Simulation summary

r²SCAN gives BaLaNi10 [Pmmm] an electric field gradient (EFG) V_zz at barium nuclei of 6.48 ×10²¹ V/m², a η of the EFG at Ba of 0.23, an absolute value of eQV_zz/h at the barium nucleus of 37.0 MHz, a highest NQR transition frequency for Ba of 18.7 MHz, an electric field gradient (EFG) V_zz at lanthanum nuclei of 7.02 ×10²¹ V/m² and a η of the EFG at La of 0.14.